Simulation summary

GaPO3S in P1 by r²SCAN => mean atomic volume 16.8 Å³/atom
GeNOTl in Pca2₁ by r2SCAN+rVV10 => Tl-site Vzz -12.1 ×10²¹ V/m², electric field gradient asymmetry η at the thallium nucleus 0.98, Ge-site Vzz -5.49 ×10²¹ V/m², electric field gradient asymmetry η at the germanium nucleus 0.37, magnitude of e²qQ/h at the Ge site 26.0 MHz, highest Ge NQR frequency 4.29 MHz
Br₂Cl₆CrSn₃ in C2/m by r2SCAN+U+rVV10 => hull distance 89 meV per atom, ρ 3.73 g cm⁻³, heat of formation with spin-orbit effects included -1.025 eV atom⁻¹
Y8SiSe4S3 in R-3m by r²SCAN => R(450 nm) 21 %, R(550 nm) 25 %, R(633 nm) 41 %, R(650 nm) 48 %
Sr2YPd9 in R-3m by r²SCAN => CIELAB lightness 80, a* (CIELAB colour) 0.00, CIELAB b* (+ yellow, − blue) 4, colour coordinate C* (CIELAB) 4
AsLa₅Sb₄ in I4/mmm by r2SCAN+rVV10 => modulus of rigidity 35.0 GPa, elastic modulus 87.8 GPa, Poisson's coefficient ν 0.25, ρ 6.18 g cm⁻³, bulk modulus under hydrostatic loading 59.2 GPa, A^U 1.3
N₂SbSc₄Sn in P-6m2 by r²SCAN => CIELAB lightness 78, a* (CIELAB colour) 0.00, CIELAB b* (+ yellow, − blue) 6, colour coordinate C* (CIELAB) 6
AgCrCuF₆ in C2/c by r2SCAN+U => shortest Cr–F bond length 1.90 Å, shortest Cu–F bond length 1.91 Å, shortest Ag–F bond length 2.41 Å
Co₂La₄Mg₃ in P2/m by r²SCAN => ⟨q_Bader⟩(La) 0.88 e, ⟨q_Bader⟩(Mg) -0.15 e, ⟨q_Bader⟩(Co) -1.53 e
Cu₂Fe₃Pd₄ in C2/m by r²SCAN => mean atomic volume 13.4 Å³/atom
Ca2ZrTaN4 in P2/m by r²SCAN => Re(ε) at 633 nm 3.5, imaginary part of the dielectric function at 633 nm 0.66
AuGeTe in Pca21 by r²SCAN => unscreened Drude plasma frequency ħω_p 3.86 eV, lowest principal unscreened plasma frequency 3.58 eV, first (lowest) plasmon energy 15.88 eV, plasmonic figure of merit −ε′/ε″ at 633 nm 0.03, solar energy absorption of an opaque layer 42 %, visible transmittance T_vis at a film thickness of 10 nm 19 %
Br₄InSnTl in Cmcm by r2SCAN+rVV10 => ⟨q_Bader⟩(Tl) 0.74 e, ⟨q_Bader⟩(In) 0.76 e, ⟨q_Bader⟩(Sn) 1.18 e, ⟨q_Bader⟩(Br) -0.67 e
AuCaF₆ in P-1 by r²SCAN => K/μ 1.97, longitudinal acoustic velocity 3.64 km/s, transverse sound velocity 2.00 km/s, mean sound velocity vm 2.23 km/s, Debye characteristic temperature 275 K, κ_min 0.73 W/mK
ClS₃Te₂ in P-1 by r2SCAN+rVV10 => in-plane electron effective mass 0.66 m₀, electron effective mass mn* (density of states) 1.9 m₀, conduction band effective density of states Nc at room temperature 6.4e+19 cm^-3, energy difference between the first and second conduction bands 0.38 eV, hole mass 1.2 m₀, in-plane mh* 1.2 m₀
Au₃MnZn₂ in P4/mmm by r²SCAN => avg. Im ε_inter for λ from 800 to 2500 nm 36
NaO₈P₃ in C2/m by r2SCAN with spin–orbit coupling => energy separation of the spin-split valence bands 0.00 meV, valence-band spin-splitting constant 0.00 eV Å, conduction-electron spin splitting 0.00 meV, linear spin-splitting coefficient of the conduction band 0.00 eV Å
Al₈Cu₄Y in I4/mmm by r²SCAN => position of the reflectivity dip 660 nm, R at the reflectance dip 63 %
BaAu4Sn in Cmcm, 119Sn Mössbauer spectrum by r²SCAN => Sn IS vs. CaSnO₃ or SnO₂ 1.89 mm/s
BaLiN₃Np in Cmcm by r²SCAN => average electron effective mass 3.30 m₀
HfCo12B6 in R-3m by r²SCAN => magnitude of e²qQ/h at the B site 0.821 MHz, highest B NQR frequency 0.443 MHz
P₂RbS₇V in C2 by r2SCAN+rVV10 => energy separation to the next valence band of the same spin 0.18 eV
MnNb in Pm-3m by r²SCAN => Nb 4d orbital occupancy per atom 4.3, niobium 4d band centre (filled states only, Fermi level at zero) -2.79 eV, Mn 3d orbital occupancy per atom 5.9, manganese 3d band centre (filled states only, Fermi level at zero) -1.91 eV
KNb4O6 in P4/mmm by r²SCAN => unscreened Drude plasma frequency ħω_p 3.48 eV, first (lowest) plasmon energy 12.62 eV, solar energy absorption of an opaque layer 59 %, visible transmittance T_vis at a film thickness of 10 nm 37 %, spectral width of the hyperbolic regime 0.00 eV, avg. Im ε_inter for λ from 800 to 2500 nm 6.8